gas-phase dissociation ScEtCl2⁺ → ScCl2⁺ + C2H5; ωB97M-V//ωB97X-D3(BJ) (remark: not checked against measurements); D(0 K) 1.52 eV
the gas-phase dissociation Fe(allyl)2⁺ (rearranged) → Fe(allyl) + allyl⁺; ωB97M-V//ωB97X-D3(BJ) (remark: not checked against measurements; a ground state's spin is unsure); D(0 K) 4.99 eV
gas-phase dissociation FNO⁻ (much stretched) → NF + O⁻; ωB97M-V//ωB97X-D3(BJ) (remark: not checked against measurements); D(0 K) 5.54 eV
elimination of a neutral Pb atom from gaseous Pb(OH)⁻ to form OH⁻; ωB97M-V//ωB97X-D3(BJ) (remark: not checked against measurements; an atom's spin-orbit lowering may be too small); D(0 K) 1.85 eV
the gas-phase dissociation LaOCl⁺ → LaO + Cl⁺; ωB97M-V//ωB97X-D3(BJ) (remark: not checked against measurements); D(0 K) 9.12 eV
the gas-phase dissociation tBu-amd⁺ (rearranged) → CH3C(N)NC(CH3)3⁺ (rearranged) + tBu, parent molecule: the neutral radical of the N,N'-di-tert-butylacetamidinato ligand; ωB97M-V//ωB97X-D3(BJ) (remark: not checked against measurements); D(0 K) 3.42 eV
gas-phase dissociation InMeBr⁺ → InMe + Br⁺; ωB97M-V//ωB97X-D3(BJ) (remark: not checked against measurements); D(0 K) 7.09 eV
the gas-phase dissociation SnEt2⁻ → SnEt + C2H5⁻; ωB97M-V//ωB97X-D3(BJ) (remark: not checked against measurements); D(0 K) 3.19 eV
gas-phase dissociation Mo(CO)5(PMe3)⁺ → Mo(CO)4(PMe3) + CO⁺; ωB97M-V//ωB97X-D3(BJ) (remark: not checked against measurements; far from the other functionals); D(0 K) 8.73 eV
gas-phase dissociation Rh(C5Me5)(C2H4)⁺ → Rh(C2H4)⁺ + C5Me5; ωB97M-V//ωB97X-D3(BJ) (remark: not checked against measurements); D(0 K) 4.24 eV
gas-phase dissociation SiF3(NHtBu)⁺ → SiF3⁺ + NHtBu; ωB97M-V//ωB97X-D3(BJ) (remark: not checked against measurements); D(0 K) 4.73 eV
the gas-phase dissociation W(CO)5(CNMe)⁺ → W(CO)5⁺ + CNMe, CNMe: methyl isocyanide; ωB97M-V//ωB97X-D3(BJ) (remark: not checked against measurements; far from the other functionals); D(0 K) 2.80 eV